DFT results

γ-P3N5 [Imm2], +1.2% biaxial strain in the (001) plane by PBEsol+D3(BJ) (remark: doubtful) => harmonic average of the effective mass of holes over crystal directions 1.162 m_e
MgSnO2 [No. 129] by DFT-PBE => lowest optical-branch frequency at the BZ center (negative for an imaginary mode) 24.44 1/cm, one-third of the trace of the high-frequency dielectric tensor 6.300, zero-frequency electronic refractive index (directional average) 2.510, optical anisotropy Δn (ne − no) -0.316